DFT results

2H-WS2 (No. 194), point defect H_i, 2H, expt. lattice constants, q = -1, Cs defect symmetry | DFT-r2SCAN | H-S bond distance at the defect site: 1.478 angstrom | net μ_spin: 0 μ_B